First-principles data

r2SCAN+U predicts that triclinic CeIr4Os3O12 (P-1) (remark: the magnetic order is undecided) has a largest atomic moment of 1.40 μB and a magnetisation of 0.21 T.

r2SCAN meta-GGA predicts that rhombohedral Cr2V3Se6 (R3) has a largest atomic moment of 2.85 μB, a magnetisation of 0.17 T and a lead of parallel spins over the best other order of -90 meV per magnetic atom.

r2SCAN meta-GGA predicts that monoclinic SrMn2NiAs2 (P2/c) has a largest atomic moment of 3.72 μB, a magnetisation of 0.00 T, a size of the spin polarisation at Fermi level of 0.0 % and a lead of parallel spins over the best other order of -126 meV per magnetic atom.

r2SCAN+rVV10 gives NaNi2O4 (R-3m) a largest atomic moment of 1.60 μB, a magnetisation of 0.00 T and a lead of parallel spins over the best other order of -8 meV per magnetic atom.

r2SCAN+U predicts that KNiInF6 (P-31c) (remark: the magnetic order is undecided) has a largest atomic moment of 1.75 μB, a magnetisation of 0.16 T and a lead of parallel spins over the best other order of 0.0 meV per magnetic atom.

r2SCAN meta-GGA gives monoclinic Lu4Ni3O9 (C2/m) a largest atomic moment of 1.62 μB, a magnetisation of 0.00 T and a lead of parallel spins over the best other order of -71 meV per magnetic atom.

r2SCAN meta-GGA gives rhombohedral Cu3Hg(OH)6Cl2 (R-3m) a largest atomic moment of 0.68 μB, a magnetisation of 0.00 T and a lead of parallel spins over the best other order of -35 meV per magnetic atom.

r2SCAN meta-GGA gives orthorhombic SrCrHO2 (Ama2) a largest atomic moment of 2.04 μB, a magnetisation of 0.00 T and a lead of parallel spins over the best other order of -232 meV per magnetic atom.